DFT results

## Ti4MoRu3 (P4/mmm)
DFT-r2SCAN results
average QTAIM charge of Ti: 1.35 e
average QTAIM charge of Mo: -1.03 e
average QTAIM charge of Ru: -1.46 e

## C14H14F2N2NiO10S2 (P-1)
r2SCAN+rVV10 results
effective mass of holes in a direction inclined at 13° to [111]: 11 m_0
effective mass of holes in a direction inclined at 18° to [1−1−1]: 36 m_0

## NiPt2 (I4/mmm)
DFT-r2SCAN results
average QTAIM charge of Ni: 0.50 e
average QTAIM charge of Pt: -0.25 e

## Na2PbNiO4 (P2/m)
r2SCAN+U results
hole mass along the b-axis: 0.75 m_0

## Y2AgIn (Fm-3m)
DFT-r2SCAN results
NN Y–Ag separation: 3.21 Å
NN Y–In separation: 3.21 Å

## Y6NbO12 (R-3)
DFT-r2SCAN results
4d orbital population per Y atom (occupied states): 1.2
centroid of the occupied Y 4d PDOS (E_VBM = 0): -2.23 eV
4d orbital population per Nb atom (occupied states): 2.5
centroid of the occupied Nb 4d PDOS (E_VBM = 0): -3.48 eV
2p orbital population per O atom (occupied states): 4.9
centroid of the occupied O 2p PDOS (E_VBM = 0): -1.69 eV

## Sc5Al3C4 (P4/mbm)
DFT-r2SCAN results
absorption cross section per particle volume (C_abs/V) for a small sphere immersed in water, 400 to 700 nm: 14 μm²/μm³
absorption cross section per particle volume (C_abs/V) for a small sphere immersed in water, 700 to 1350 nm: 4.8 μm²/μm³

## CsAlP2Se4S3 (C2)
r2SCAN+rVV10 results
effective electron mass at 3° to the a direction: 0.89 m_0
me* along b: 2.5 m_0
me* (3° from c*): 2.7 m_0

## LaPt2Zn2 (P4/mmm)
DFT-r2SCAN results
bulk modulus B: 120 GPa

## Mg7Bi3N2 (Cmmm)
r2SCAN+rVV10 results
reflectance at a wavelength of 450 nm: 38 %
reflectance at a wavelength of 550 nm: 38 %
reflectance at a wavelength of 633 nm: 31 %
reflectance at a wavelength of 650 nm: 31 %

## ordered Cs0.25Rb0.25K0.5I (P2/m)
r2SCAN+rVV10 results
computed SOC-corrected minimum direct gap: 4.12 eV

## C22H32N2O5 (P1)
r2SCAN+rVV10 shifted to the HSE06 gap results
photon energy hν at the 1 per micron onset of direct absorption: 5.58 eV
computed absorption onset relative to the band gap: 0.29 eV
photon energy hν at the 10 per micron onset of direct absorption: 5.73 eV
direct absorption coefficient at 589 nm: 0.00 per μm
ideal solar cell efficiency for a 0.5 μm thick absorber with direct absorption only: 0.0 %